Cu (Fm-3m), cleavage along a (111) plane decorated with H interstitials, hydrogen sheet concentration 6.03/nm², equivalent to 1 in every 3 primitive planar cells, neutral supercell, split at an interlayer distance of 2.06 Å | r2SCAN meta-GGA | rigid decohesion energy at an opening of 0.25 Å: 0.252 J/m2 | rigid decohesion energy at an opening of 0.45 Å: 0.620 J/m2 | rigid decohesion energy at an opening of 0.65 Å: 0.995 J/m2 | rigid decohesion energy at an opening of 0.9 Å: 1.402 J/m2 | rigid decohesion energy at an opening of 1.4 Å: 1.955 J/m2 | rigid decohesion energy at an opening of 2.2 Å: 2.340 J/m2